First-principles data

compound; symmetry; experiment; method; result
rubidium uranium osmium oxide (Rb2UOs3O12); C2; -; HSE06; size of the largest magnetic moment inside any osmium atomic sphere 1.08 μB
harmunite (CaFe2O4); -; ordered moment 4 μB (for Fe, 4.2 K); HSE06; "size of the largest magnetic moment inside any iron atomic sphere 4.02 μB; size of the largest magnetic moment inside any oxygen atomic sphere 0.29 μB"
CoRuF6; R-3; -; HSE06; "size of the largest magnetic moment inside any cobalt atomic sphere 2.64 μB; size of the largest magnetic moment inside any ruthenium atomic sphere 1.21 μB"
sodium palladium indium oxide (Na3PdIn2O6); C2/m; -; HSE06; "size of the largest magnetic moment inside any palladium atomic sphere 0.56 μB; size of the largest magnetic moment inside any oxygen atomic sphere 0.10 μB"